Simulation summary

Task: estimate the r2SCAN with independent particles and HSE06's gap result for monoclinic La₂Ti₄O₁₁ (No. 4) (gap: HSE06, wavelength: 589, thickness: 500).
Answer: difference in optical absorption threshold between polarizations 0.04 eV, linear absorption coefficient at a wavelength of 589 nm 0.00 per μm, theoretical maximum solar cell efficiency for a film 500 nm thick 0.1 %, independent-particle electronic dielectric constant 5.45 and Abbe value 20.2

Task: estimate the r²SCAN result for monoclinic Sc₁₂C₅S₇ (No. 12).
Answer: calculated density 3.65 g/cm3, formation energy ΔE_cp relative to the most competing phases -6 meV/atom, cohesion energy 6.13 eV/atom and electronic DOS g(E_F) 0.17 per eV per atom

Task: estimate the r2SCAN+U result for orthorhombic Mn₂InO₅ (No. 55).
Answer: magnetic moment per atom 0.00 μB/atom

Q: What does Boltzmann equation in r2SCAN+U give for rhombohedral Mg₄NiO₅ (No. 166) (temperature: 300) (remark: without scattering by spins)?
A: The κ_l,avg at T = 300 K from r²SCAN+U is 24.1 W m⁻¹ K⁻¹, the lattice thermal conductivity along the least conductive direction at 300 K (BTE, r2SCAN+U) is 15.58 W m⁻¹ K⁻¹ and the lattice thermal conductivity anisotropy κ_max/κ_min at 300 K (r2SCAN+U, BTE) is 1.82.

Task: estimate the r²SCAN result for orthorhombic PbThTeO₆ (No. 19) (temperature: 300).
Answer: c-axis phonon thermal conductivity κ_ph at T = 300 K (Boltzmann transport equation, r²SCAN meta-GGA) 1.77 W m⁻¹ K⁻¹

Task: estimate the Boltzmann equation in r2SCAN result for orthorhombic ZnSb.
Answer: fraction of the phonon thermal conductivity carried by interband tunneling at 300 K (r2SCAN BTE) 6.00 %, ratio of largest to smallest principal lattice thermal conductivity at 300 K from the phonon Boltzmann equation at the r²SCAN level 1.25, smallest principal value of the lattice thermal conductivity tensor at 300 K from the Boltzmann transport equation with r²SCAN 2.20 W m⁻¹ K⁻¹, ⟨Γ/ω⟩ (phonon BTE, r2SCAN, 300 K) 4.60 % and avg. lattice thermal conductivity (LTC) at 300 K with the r2SCAN meta-GGA 2.55 W m⁻¹ K⁻¹
As measured, it has a thermal conductivity of 0.03 W/(cm K) (298 K, electrical conductivity 556 S/cm).

Q: What does r²SCAN give for SiC (R-3m)?
A: The formation enthalpy is -0.22 eV/atom.
Experimentally, SiC (cubic, beta, F-43m) has a formation enthalpy of -65.3 kJ/mol (298.15 K).

Task: estimate the r2SCAN+rVV10 result for OsW2Te4 (P-1).
Answer: magnetic moment per atom 0.00 μB/atom

Task: estimate the HSE06 result for orthorhombic KMn₂HTe₂ (No. 59).
Answer: theoretical VBM–CBM gap 2.73 eV

Task: estimate the r2SCAN+rVV10 result for orthorhombic Hf₄WMoTe₄ (No. 65).
Answer: shear modulus μ 36 GPa and Young's modulus of elasticity 90 GPa

Q: What does r²SCAN give for the (202̄1) surface plane of hexagonal Pt₂Si?
A: The surface energy per unit area is 1.47 J m-2.

Task: estimate the rev-vdW-DF2 result for As2Te2Se (R-3m).
Answer: magnetic moment per atom 0.00 μB/atom

Task: estimate the r²SCAN result for chalcopyrite MgGeSb₂.
Answer: atomic volume 31.4 Å3/atom

Task: estimate the HSE06, with r2SCAN's spin-orbit correction result for YBi2O3Cl3 (P4/nmm) (wavelength: 248, thickness: 2000, diameter: 80, bias: 5, gap: HSE06, bands: semilocal).
Answer: theoretical band gap energy E_g of the photodiode material 3.39 eV

Task: estimate the r²SCAN result for monoclinic Pd₃SnO₈ (No. 14).
Answer: atomic volume 10.9 Å3/atom

Q: What does r2SCAN, for the best-conducting or the mean polarisation give for hexagonal In₂MoS₂ (No. 187) (remark: above a zero of ε1 at 4.28 eV that is too damped to count)?
A: The lowest plasmon energy (best-conducting or mean polarization) is 9.30 eV.

Q: What does HSE06 give for SiB2S3 (Im-3)?
A: The formation enthalpy is -0.54 eV/atom.

Task: estimate the r2SCAN, Reuss's bound at 300 K result for orthorhombic Ti₂Cu₂B₃ (No. 63).
Answer: r2SCAN-calculated K_Reuss at 300 K 194.6 GPa

Q: What does strained cells' levels (r2SCAN, without spin-orbit coupling) give for tetragonal Ag₄MgCdGe₂Te₈ (No. 81) (temperature: 900, bands: hse06, carriers: holes, doping: 19)?
A: The hole deformation potential is 2.3 eV.

Task: estimate the r²SCAN result for orthorhombic YTaNb₂O₆ (No. 20).
Answer: magnetic moment per atom 0.00 μB/atom

Task: estimate the optB86b-vdW result for monoclinic BiZn(OH)Te₂·5H₂O (No. 8).
Answer: calculated density 3.74 g/cm3 and formation energy ΔE_cp relative to the most competing phases 34 meV/atom

Q: What does r2SCAN+rVV10 give for monoclinic Cu₂HgGeTe₃S (No. 8)?
A: The bulk modulus B is 59 GPa.

Q: What does r²SCAN give for tetragonal PtSe (No. 84)?
A: The magnetic moment per atom is 0.00 μB/atom.

Task: estimate the Boltzmann equation in r2SCAN result for CuGa3P2Se2 (P-4m2).
Answer: fraction of the phonon thermal conductivity carried by interband tunneling at 300 K (r2SCAN BTE) 0.91 %, ratio of largest to smallest principal lattice thermal conductivity at 300 K from the phonon Boltzmann equation at the r²SCAN level 1.85, smallest principal value of the lattice thermal conductivity tensor at 300 K from the Boltzmann transport equation with r²SCAN 6.71 W m⁻¹ K⁻¹, ⟨Γ/ω⟩ (phonon BTE, r2SCAN, 300 K) 1.36 % and r2SCAN BTE lattice thermal conductivity at 300 K, averaged over x, y and z 10.50 W m⁻¹ K⁻¹